First-principles data

Nb₄S₉TeZr [P3m1] | LDA (remark: doubtful: it includes the strain energy of another functional's geometry) | formation enthalpy: -1.19 eV atom⁻¹
MgCo2In [Fm-3m] | SevenNet-l3i5 (machine-learned potential) | polycrystalline P-wave velocity: 4.578 km s⁻¹ | aggregate shear-wave velocity VS: 1.960 km s⁻¹ | Debye temperature ΘD from the average sound velocity: 270.1 K
BaLaNO [R3m] | SCAN+rVV10 | volume per atom: 19.7 Å³ per atom
ordered GaTe₀.₅S₀.₅ [P-3m1], sheared by +6.75% between the [1-100] and [0001] axes | HSEsol | calculated minimum direct band gap: 1.389 eV